{"formula": "Al2SbF", "sg": "P-6m2", "xc": "LDA", "average volume per atom [Å3/atom]": 18.8}
{"formula": "MnFePd", "sg": "Cm", "xc": "PET-OMat-S (machine-learned potential)", "remark": "doubtful", "average volume per atom [Å3/atom]": 13.8}
{"formula": "ZrTa3Si2", "sg": "Pmc21", "case": "+3% biaxial strain in the (001) plane", "xc": "PBEsol", "average volume per atom [Å3/atom]": 17.2}
{"formula": "AuCuIn2", "sg": "P-3m1", "xc": "PBEsol", "average volume per atom [Å3/atom]": 20.0}